Calculated properties

formula	symmetry	system	functional	mean atomic volume [Å3/atom]
AuAg2Cu2In7	P2	-2% biaxial strain in the (001) plane	r2SCAN	20